First-principles data

| Formula | Symmetry | Theory | Remark | E_mix (ref. MgPb3S3Se and ZnPb3S3Se, both Amm2) [meV atom⁻¹] |
|---|---|---|---|---|
| MgZnPb6S6Se2 | Imm2 | GGA-PBEsol | doubtful: the cell and its end members may not have kept one structure | 0.666 |